Simulation summary

Within r2SCAN+U and HSE06, In2CrF6 (space group P-1) is found to have a static dielectric constant ε0 of 8.6. Within r2SCAN and HSE06, Co3VSe2S2 (space group #35) is found to have a static dielectric constant ε0 of 13.8. Within DFT-r2SCAN, PrTm3S6 (space group P21/m) is found to have a static dielectric constant ε0 of 15.3. NbPtGa (space group #216) was studied in DFT-r2SCAN, where its static dielectric constant ε0 equals 29.2. Within DFT-r2SCAN, rock-salt LiBr is found to have a static dielectric constant ε0 of 14.3. When LiBr (Fm-3m) is measured, the static permittivity is 13.2 (NaCl type, infrared reflectivity oscillator fit). Within r2SCAN and r2SCAN+rVV10, CsAuSe (space group Cmcm) is found to have a static dielectric constant ε0 of 7.2. Within r2SCAN and r2SCAN+rVV10, Nb2Se9 (space group P-1) is found to have a static dielectric constant ε0 of 12.7. ZrO2 (space group Pnma) was studied in DFT-r2SCAN, where its static dielectric constant ε0 equals 17.9. Measurements on ZrO2 (phase not stated) find a static permittivity of 25 (approximate value). Within r2SCAN and PBEsol+U, Zn4MnSe4S (space group #44) is found to have a static dielectric constant ε0 of 9.9. K2PtC2 (space group #164) was studied in DFT-r2SCAN, where its static dielectric constant ε0 equals 11.2. Within PBEsol+U, orthorhombic perovskite CaVO3 is found to have a static dielectric constant ε0 of 52.6. Tl2SnCl6 (space group #225) was studied in r2SCAN and r2SCAN+rVV10, where its static dielectric constant ε0 equals 18.4. Fe4O(PO4)2 (space group P21/c) was studied in r2SCAN+U and HSE06, where its static dielectric constant ε0 equals 9.2. BaW2TeO9 (space group #4) was studied in DFT-r2SCAN, where its static dielectric constant ε0 equals 19.1. SrGaTaO5 (space group #15) was studied in DFT-r2SCAN, where its static dielectric constant ε0 equals 22.6. Within DFT-r2SCAN, GaAl2N3 (space group Cc) is found to have a static dielectric constant ε0 of 8.6.